DFT results

Compound & Symmetry & System & Method & Remark & Result \\
\hline
4H-CSi & - & (Ga$_\text{Si}$ + V$_\text{Si}$) complex, on a hexagonal Si lattice site and a quasi-cubic Si lattice site, respectively, total spin moment 3 μB in the -2 charge state and 2 μB in the -3 charge state & DFT-r2SCAN & the spin is unsure; the pair isn't bound at some charges & mass-weighted displacement ΔQ between charge states -2 and -3 0.65 amu^½ Å; maximum ionic displacement between the -2 and -3 charge states 0.05 Å \\
beta-Si3N4 & P63/m & C on Si's site next to C on Si's site, net spin 0 μB at charge 0 and 1 μB at charge -1, in a metastable form at charge 0 & DFT-HSE06 & one charge is never the lowest (negative U); the pair isn't bound at some charges & mass-weighted displacement ΔQ between charge states 0 and -1 0.93 amu^½ Å; maximum ionic displacement between the 0 and -1 charge states 0.12 Å \\
GaInO$_4$Zn & P2/m, #10 & (F$_\text{O}$ + Li$_\text{Zn}$) complex, cation-ordered structure, O site coordinated by 3 In + 1 Zn, average distance 2.12 Å, total magnetic moment 1 μB for q = +1 and 0 μB for q = 0, metastable configuration for q = +1 & DD-r2SCAN & - & mass-weighted displacement ΔQ between charge states +1 and 0 2.92 amu^½ Å; maximum ionic displacement between the +1 and 0 charge states 0.16 Å \\
anatase O$_2$Ti & - & V$_\text{Ti}$, total spin moment of 1 μB in the -1 charge state and 0 μB in the -2 charge state, with a metastable structure in the -2 charge state & DD-r2SCAN & one charge is never the lowest (negative U) & mass-weighted displacement ΔQ between charge states -1 and -2 2.04 amu^½ Å; maximum ionic displacement between the -1 and -2 charge states 0.17 Å \\
alpha-quartz SiO2 & P3221 & C on O's site next to interstitial K, net spin 2 μB at charge +1 and 1 μB at charge 0, in a metastable form at charge +1 & HISS & - & mass-weighted displacement ΔQ between charge states +1 and 0 8.43 amu^½ Å; maximum ionic displacement between the +1 and 0 charge states 1.17 Å \\
monoclinic HfO2 & P21/c & Si on Hf's site next to W on Hf's site, net spin 1 μB at charge +1 and 2 μB at charge 0, in a metastable form at charge +1 & HISS & - & mass-weighted displacement ΔQ between charge states +1 and 0 1.63 amu^½ Å; maximum ionic displacement between the +1 and 0 charge states 0.11 Å \\
c-Si & - & (Sb$_\text{Si}$ + F$_\text{i}$) complex, overall spin moment 0 μB when the defect charge is +2, 1 μB when it is +1 & HISS & one charge is never the lowest (negative U); the pair isn't bound at some charges & mass-weighted displacement ΔQ between charge states +2 and +1 1.89 amu^½ Å; maximum ionic displacement between the +2 and +1 charge states 0.26 Å \\
alpha-Al2O3 & R-3c & interstitial Fe, net spin 1 μB at charge -1 and 2 μB at charge -2 & DFT-r2SCAN & one charge is never the lowest (negative U); the spin is unsure & mass-weighted displacement ΔQ between charge states -1 and -2 6.06 amu^½ Å; maximum ionic displacement between the -1 and -2 charge states 0.64 Å \\
cubic O$_3$Y$_2$ & - & Ge$_\text{Y}$, Y site surrounded by 6 O atoms averaging 2.28 Å away, m$_{tot}$(q = -2) = 1 μB, m$_{tot}$(q = -3) = 0 μB & DFT-r2SCAN & - & mass-weighted displacement ΔQ between charge states -2 and -3 2.12 amu^½ Å; maximum ionic displacement between the -2 and -3 charge states 0.13 Å \\
monoclinic ZrO2 & P21/c & Y on Zr's site, net spin 2 μB at charge +1 and 1 μB at charge 0, in a metastable form at charge 0 & DFT-HSE06 & the same atoms are lower as another defect & mass-weighted displacement ΔQ between charge states +1 and 0 2.75 amu^½ Å; maximum ionic displacement between the +1 and 0 charge states 0.18 Å \\
hexagonal La2O3 & P-3m1 & Ti on La's site, net spin 0 μB at charge +1 and 1 μB at charge 0 & DD-r2SCAN & - & mass-weighted displacement ΔQ between charge states +1 and 0 2.68 amu^½ Å; maximum ionic displacement between the +1 and 0 charge states 0.16 Å \\
ordered Hf$_{0.5}$Zr$_{0.5}$O$_2$ & Pc, #7 & V$_\text{Hf}$, overall spin moment 0 μB when the defect charge is 0, 1 μB when it is -1 & DFT-HSE06 & the same atoms are lower as another defect & mass-weighted displacement ΔQ between charge states 0 and -1 6.06 amu^½ Å; maximum ionic displacement between the 0 and -1 charge states 1.03 Å \\